Calculated properties

According to r2SCAN meta-GGA, Ga3BP4 (#160) (+2% [0001] uniaxial strain, lateral dimensions fixed) (remark: doubtful) has a low-frequency dielectric constant of 11.